Crystal & Case & Functional & Remark & Result \\
\hline
α-cristobalite SiO2(101) with 4.9 OCH3 per nm² & surface C atom (bonded to 3 H, and to Br of the adsorbate; 0.4 Å above the adsorbate-free surface's top heavy atom) beside reacted HBr (split into CH3Br (with CH3 from the slab, with no bond to the surface) and H (on O)), coverage 0.61 per nm² & r2SCAN on r2SCAN+rVV10 geometries & other products may be lower & ground-state QTAIM charge of C -0.08 e; Q$_{Bader}$ of C (final state, incl. core-hole charge) -0.99 e \\
fluorinated m-HfO$_2$($\bar{1}$11) at a coverage of 18.3 F atoms nm⁻² & C atom (bonded to H, 2 C and Co; one of 5 alike) of intact adsorbed CoCp(CO)2, surface coverage 0.76 nm⁻² & r2SCAN on r2SCAN+rVV10 geometries & the surface is metastable, as it has a lower form; a bond of the surface opens & ground-state QTAIM charge of C -0.08 e; Q$_{Bader}$ of C (final state, incl. core-hole charge) -1.19 e; core-hole-induced increase in the adsorbate's Bader electron count (overestimates CT) 0.07; initial-state C 1s CLS range over like atoms (max − min) 0.32 eV \\